DFT results

[DFT (LDA)] Sn2Ge2SSe3 (Pm, monoclinic): harmonic mean of the directional hole effective masses = 0.231 m_0
[r2SCAN+rVV10] Se (P3121), -3% biaxial strain in the (0001) plane (remark: doubtful): harmonic mean of the directional hole effective masses = 0.322 m_0 [measured: unstrained Se (trigonal, P3121): hole mass 1.4 m_e (density-of-states)]
[PBE+D3] ordered In0.5Al0.5N (R3m, rhombohedral), -0.8% [0001] uniaxial strain: harmonic mean of the directional hole effective masses = 0.333 m_0, strain energy = 0.787 meV/atom, axial stress under uniaxial loading (tensile positive) = -2.386 GPa
[rev-vdW-DF2] GeBi2Sb2Te7 (P3m1), +1% biaxial strain in the (0001) plane (remark: doubtful: the gap is so narrow that the bands may be inverted): harmonic mean of the directional hole effective masses = 0.057 m_0
[DFT-PBE] Cd5Se2Te3 (Cm): harmonic mean of the directional hole effective masses = 0.121 m_0
[DFT-r2SCAN] ordered AlP0.5As0.5 (R3m, rhombohedral): harmonic mean of the directional hole effective masses = 0.307 m_0
[DFT-PBE] PbHg4S5 (Imm2, orthorhombic), biaxial ε_∥ = -2%, (100) plane: harmonic mean of the directional hole effective masses = 1.937 m_0, strain energy = 4.669 meV/atom, average in-plane stress (tensile positive) = -1.297 GPa
[PBE+D3(BJ)] Sb2SSeI2 (Pmn21, orthorhombic), +2.4% [010] uniaxial strain, lateral dimensions fixed (remark: doubtful): harmonic mean of the directional hole effective masses = 2.011 m_0
[DFT-PBE] GaAl4BN6 (Cm, monoclinic), P = 9 GPa: harmonic mean of the directional hole effective masses = 0.838 m_0
[DFT-PBEsol] Na3LiNb4O12 (C2, monoclinic), biaxial ε_∥ = +1.5%, (001) plane (remark: doubtful): harmonic mean of the directional hole effective masses = 2.538 m_0
[DFT-r2SCAN] BaPbZr2O6 (Pmm2), +1% biaxial strain in the (001) plane (remark: doubtful): harmonic mean of the directional hole effective masses = 1.697 m_0
[DFT-PBEsol] AgSbTi2O6 (R3, rhombohedral): harmonic mean of the directional hole effective masses = 1.519 m_0